Simulation summary

compound & symmetry & case & functional & remark & result \\
\hline
Pt12Ni3Cu & #123 & - & DFT-r2SCAN & doubtful: it includes the strain energy of another functional's geometry & enthalpy of formation -0.09 eV per atom \\
MgLa2Si2 & P4/mbm & Ce substituting for La, 1 in 12 & DFT (LDA) & - & D(E) averaged from about 0.4 eV below to about 0.4 eV above E_F 0.877 states/eV per atom; net magnetic moment of the simulation cell (spin only) 0.002 Bohr magnetons; maximum site-projected spin moment 0.005 Bohr magnetons \\
ScCoPdAl & #216 & - & SevenNet-l3i5 (machine-learned potential) & - & shear modulus (VRH average) 24.56 GPa; VRH Young's modulus 69.77 GPa; C11 162.6 GPa; C12 137.3 GPa; C44 38.29 GPa; Poisson's ratio (Hill) 0.420 \\
scheelite-type barium molybdate & - & substitutional antimony on the molybdenum site (Sb_Mo), 1 in 8 & DFT-HSE06 & doubtful: it includes the strain energy of another functional's geometry & substitution energy E_sub 6.63 eV \\